Within r2SCAN, TeSe$_3$O$_9$ (Cc) is found to have a max. polar LO freq. of 960 1/cm.
Within r2SCAN, K$_3$VO$_2$(SO$_4$)$_2$ (P2$_1$) is found to have a max. polar LO freq. of 1295 1/cm.
Within r²SCAN and r²SCAN+rVV10, YBiSe$_3$ (R3m) is found to have a max. polar LO freq. of 228 1/cm.
SrBi6V4O20 (P-1) was studied in r2SCAN, where its max. polar LO freq. equals 918 1/cm.